Simulation summary

- LaF3 (bulk) [P-3c1], etch reaction LaF3(s) + 3 Htfac(g) → La(tfac)3(g) + 3 HF(g) (tfac = trifluoroacetylacetonate): r2SCAN+rVV10 overall reaction energy per atom removed 3.71 eV
- ZrF4 (bulk) [C2/c], etch reaction ZrF4(s) + PEt3(g) → ZrF4(PEt3)(g): HSE06-D3(BJ)//r2SCAN+rVV10 (remark: only r2SCAN+rVV10 has a lab check's verdict) overall reaction energy per atom removed 1.31 eV
- (110) NiF2, reaction Ni* + 2 F* + 2 HI(g) → Ni vacancy + NiI2(g) + 2 HF(g) at a top Ni atom (originally bonded to 5 F), 1.20 nm² surface cell: HSE06-D3(BJ)//r2SCAN+rVV10 (remark: r2SCAN+rVV10 missed its lab check on which materials etch) overall reaction energy per atom removed 3.47 eV
- (01-12) GaF3 with one additional GaF3 unit, reaction Ga* + 3 F* + HI(g) → GaF2I(g) + HF(g) at the added Ga atom (originally bonded to 6 F), 2.01 nm² surface cell: ωB97M-V//r2SCAN+rVV10 (remark: r2SCAN+rVV10 missed its lab check on which materials etch) overall reaction energy per atom removed 2.16 eV
- hexacoordinate site on the (100) face of ScF3, reaction Sc* + 3 F* + 3 SiBr4(g) → Sc vacancy + ScBr3(g) + 3 SiFBr3(g) at a top Sc atom (originally bonded to 6 F), 1.62 nm² surface cell: ωB97M-V//r2SCAN+rVV10 (remark: r2SCAN+rVV10 missed its lab check on which materials etch; includes a rearrangement of the surface; the vacancy's form may be peculiar to r2SCAN+rVV10) overall reaction energy per atom removed 3.34 eV
- HfF4(100), reaction Hf* + 4 F* + 3 NH3(g) → Hf vacancy + HfF(NH2)3(g) + 3 HF(g) at a top Hf atom (originally bonded to 6 F), 1.52 nm² cell: ωB97M-V//r2SCAN+rVV10 (remark: r2SCAN+rVV10 missed its lab check on which materials etch) overall reaction energy per atom removed 7.21 eV
- CaO (bulk) [Fm-3m], etch reaction CaO(s) + 2 HCl(g) + pyridine(g) → CaCl2(py)(g) + H2O(g) (py = pyridine): HSE06-D3(BJ)//r2SCAN+rVV10 (remark: only r2SCAN+rVV10 has a lab check's verdict) overall reaction energy per atom removed -0.24 eV
- fluorinated α-Al2O3 (0001) surface with an F coverage of 15.3 nm⁻², reaction Al* + 3 F* + 2 iPrOH(g) → Al vacancy + AlF(OiPr)2(g) + 2 HF(g) at a top Al atom (originally bonded to 3 O and 3 F), 1.37 nm² surface cell: rev-vdW-DF2//r2SCAN+rVV10 (remark: r2SCAN+rVV10 missed its lab check on which materials etch) overall reaction energy per atom removed 4.93 eV
- MgF2 (bulk) [P42/mnm], etch reaction MgF2(s) + CH3SH(g) → MgF(SCH3)(g) + HF(g): HSE06-D3(BJ)//r2SCAN+rVV10 (remark: only r2SCAN+rVV10 has a lab check's verdict) overall reaction energy per atom removed 4.83 eV
- TiO2 (bulk) [I41/amd], etch reaction TiO2(s) + 4 Htfac(g) → Ti(tfac)4(g) + 2 H2O(g) (tfac = trifluoroacetylacetonate): ωB97M-V//r2SCAN+rVV10 (remark: only r2SCAN+rVV10 has a lab check's verdict) overall reaction energy per atom removed 0.35 eV
- SnF4(001), reaction Sn* + 4 F* + 4 SiH4(g) → Sn vacancy + SnH4(g) + 4 SiH3F(g) at a top Sn atom (originally bonded to 6 F), 1.65 nm² cell: ωB97M-V//r2SCAN+rVV10 (remark: r2SCAN+rVV10 missed its lab check on which materials etch) overall reaction energy per atom removed 0.97 eV
- six-coordinate site of α-AlF3(01-12), reaction Al* + 3 F* + 3 HBr(g) → Al vacancy + AlBr3(g) + 3 HF(g) at a top Al atom (originally bonded to 6 F), 1.92 nm² surface cell: HSE06-D3(BJ)//r2SCAN+rVV10 (remark: r2SCAN+rVV10 missed its lab check on which materials etch) overall reaction energy per atom removed 5.69 eV
- (111) BaF2, reaction Ba* + 2 F* + SiH4(g) → Ba vacancy + BaHF(g) + SiH3F(g) at a top Ba atom (originally bonded to 7 F), 1.48 nm² surface cell: rev-vdW-DF2//r2SCAN+rVV10 (remark: r2SCAN+rVV10 missed its lab check on which materials etch) overall reaction energy per atom removed 6.75 eV
- LaCl3 (bulk) [P63/m], etch reaction LaCl3(s) + 2 CH3OH(g) → LaCl(OCH3)2(g) + 2 HCl(g): RPBE//r2SCAN+rVV10 (remark: only r2SCAN+rVV10 has a lab check's verdict) overall reaction energy per atom removed 2.47 eV
- bare bixbyite Y2O3(111), reaction Y* + 3 HCl(g) + THF(g) → Y vacancy holding 3 H + YCl3(THF)(g) at a top Y atom (originally bonded to 5 O), 1.94 nm² cell: ωB97M-V//r2SCAN+rVV10 (remark: not checked against measurements) overall reaction energy per atom removed -1.67 eV
- (110) CuBr, reaction Cu* + Br* + PMe3(g) → Cu vacancy + CuBr(PMe3)(g) at a top Cu atom (originally bonded to 3 Br), 1.78 nm² surface cell: HSE06-D3(BJ)//r2SCAN+rVV10 (remark: not checked against measurements; the whole slab distorted, so it may not be the real surface) overall reaction energy per atom removed 0.84 eV